First-principles data

* La6O12Ta (space group R-3): SevenNet-l3i5 (machine-learned potential) formation energy -3.32 eV per atom
* Mn2NbZr (space group I41/amd), FM state: BEEF-vdW (remark: doubtful: it includes the strain energy of another functional's geometry) formation energy -0.10 eV per atom
* Al5Co3Ti (space group Imm2): OFR2 (remark: doubtful: it includes the strain energy of another functional's geometry) formation energy -0.27 eV per atom
* C6Si3Ta2Ti (space group P3m1): LAK (remark: doubtful: it includes the strain energy of another functional's geometry) formation energy -0.08 eV per atom
* Cd3Pu (space group Pm-3m): PET-OMat-S (machine-learned potential) (remark: not the ground state) formation energy -0.03 eV per atom
* Au3Cd4 (space group I4/mmm): HSE formation energy -0.14 eV per atom
* Ga2SbAs (space group Ima2): GGA-PBEsol (remark: doubtful: a label or description may not fit the structure that was computed) formation energy -0.11 eV per atom
* Au3Ti2 (space group Cmcm): BEEF-vdW (remark: doubtful: it includes the strain energy of another functional's geometry) formation energy -0.32 eV per atom
* AlAsInP (space group P3m1): PET-OMat-S (machine-learned potential) formation energy -0.34 eV per atom
* Mn4PAs3 (space group Pm): MACE-MPA-0 (machine-learned potential) formation energy -0.38 eV per atom
* HfPdSc2 (space group P4/mmm): MS0 formation energy -0.44 eV per atom
* Co3FeNi6Pt4 (space group Pm): r2SCAN+rVV10 formation energy 0.00 eV per atom